We ran vdW-DF-cx+U on a (001) film of La5P4As (about 11 Å thick ({110} on the underlying cubic axes), with Sc for the outermost La) and found that its density of states within about 0.2 eV of the Fermi energy is 0.612 states/eV per atom.